GaIn5N6 (space group Pmm2) was studied in MACE-MPA-0 (machine-learned potential), where its volume equals 15.4 Å³ per atom.